A surface Hf atom (bonded to 5 O, and to F of the adsorbate; 1.3 Å below the adsorbate-free surface's top heavy atom) beside reacted NF3 (split into NO (with O from the slab, on O) and 3 × F (on Hf)) on hydroxylated (001) face of monoclinic-phase HfO₂ bearing 7.6 bridging OH groups per square nanometer (coverage 0.95 per nm²) was studied in HSE06 ΔSCF on r²SCAN+rVV10 geometries (remark: its lab check passed, but had no case like this; other products may be lower; less sure for a transition metal in a compound), where its binding energy offset of the hafnium 4f7/2 photoemission peak from the substrate's own peak equals 0.03 eV.